ScPd2 (P6222) by PBEsol → net spin moment 0.00 μ_B/atom
Mo3GaSi5 (No. 154) by r2SCAN → bulk elastic modulus 212 GPa
spinel CoV2O4 by r2SCAN, with faces that a learned potential relaxed and DFT didn't → formation energy of a 5 nm nanoparticle from MLIP-relaxed slabs (no DFT relaxation) -2.115 eV per atom
Rb3GdSc2O6 (No. 12) by HSE06 (remark: the magnetic order is undecided) → site magnetic moment (max.) 6.87 μB, volume magnetization μ_0M 0.43 T, E(lowest non-FM order) − E(FM) 0.0 meV per magnetic atom
Ta3Ni7Te2 (No. 115) by r2SCAN → modulus of rigidity (G) 33 GPa, Young modulus 80 GPa
CaEu2Ag2 (No. 127), (201)-oriented surface by RPBE (remark: on (201), with the saddle 0.66 eV below the gas) → RPBE activation energy for N2 dissociation from the gas phase 0.00 eV
Cu3AuO4 (No. 187), (10-11)-oriented surface by r2SCAN → surface energy γ 1.00 J m⁻²
ScIn7O12 (C2/c) by r2SCAN → Young modulus 174 GPa